As substituting for Se in Ag3TeSe3Br (space group R3m) (1 in 12) was studied in DD-r2SCANH, where its calculated E_LUMO − E_HOMO equals 1.286 eV, its total magnetic moment per cell equals 1 μB and its largest atomic spin magnetic moment equals 0.328 μB. Within DFT-PBEsol, 3R-AgScO2 is found to have a cell volume per atom of 13.5 Å^3/atom. Within HSE06+D3(BJ), a neutral vacancy on the vanadium sublattice (v_V) (next to 1 S and 5 Se) in triclinic VWS2Se2 (space group P1) (supercell of 24 atoms) is found to have a DOS within ~0.4 eV of EF of 0.253 states/eV per atom. Within r2SCAN+rVV10, a Sn atom occupying a P lattice site (SnP) (site 3 of 5) in monoclinic ordered In0.5Al0.5P0.875As0.125 (space group P2) (1 out of 14) (remark: doubtful) is found to have a calculated largest spacing between adjacent energy levels near the Fermi level of 0.719 eV. Within PET-OMat-S (machine-learned potential), the (11-20) trigonal NiCoFeMn surface (space group P3m1) (slab thickness = 4.9 Å) is found to have a γ_surf of 2.48 J/m2. Within DFT-r2SCAN, Ti3InN2 (space group P63/mmc) is found to have a DOS within ~0.4 eV of EF of 0.510 states/eV per atom. An Al atom occupying a Mg lattice site (AlMg) (site 3 of 3) in tetragonal SnPd4Mg5 (space group P4/mmm) (1 out of 20) was studied in DFT-PBEsol, where its ΔE_sub equals 0.12 eV. orthorhombic CdAg2SiS2Se2 (space group Fmm2) was studied in DFT-HSE06, where its calculated band-gap energy equals 1.53 eV. BaPt3 (space group R-3m) was studied in PET-OMat-S (machine-learned potential) (remark: without LO-TO splitting), where its highest phonon wavenumber at q = 0 (without LO–TO splitting) equals 157 cm⁻¹. A Zr atom occupying a La lattice site (ZrLa) in orthorhombic In8IrLa2 (space group Cmmm) (1 out of 6) was studied in DFT-r2SCAN, where its ΔE_sub equals 1.36 eV. A neutral vacancy on the Ag sublattice (VAg) (site 1 of 2) in tetragonal Ag3Au12Mn (space group P4/mmm) (32-atom cell, chemical potentials of the pure elements) was studied in DFT-r2SCAN, where its formation energy E_f equals 0.63 eV. Within vdW-DF3-opt1, trigonal BeBaPH (space group P3m1) (remark: doubtful: it includes the strain energy of another functional's geometry) is found to have a heat of formation of -0.78 eV/atom. the (11-20) rhombohedral HfYN2 surface (space group R-3m) (slab thickness = 6.5 Å) was studied in r2SCAN+SOC, where its DOS within ~0.2 eV of EF equals 0.505 states/eV per atom. A Zr atom occupying a Ta lattice site (ZrTa) (site 1 of 2) in 6R-TaSe2 (1 out of 8) was studied in mBEEF (remark: doubtful: the cells may differ in a second way, such as a distortion that only some of them made, so their differences needn't come from the stated change), where its DOS within ~0.4 eV of EF equals 0.477 states/eV per atom. Within sX-LDA, a N atom occupying a S lattice site (NS) in a sheet of ordered GaSe0.5S0.5 (1 out of 8) is found to have a calculated E_LUMO − E_HOMO of 1.160 eV, a total magnetic moment per cell of 1 μB and a largest atomic spin magnetic moment of 0.621 μB. A two-dimensional crystal of trigonal Zr2HfS6 (space group P-31m) (1L) was studied in HSE06+D3, where its EA equals 5.02 eV.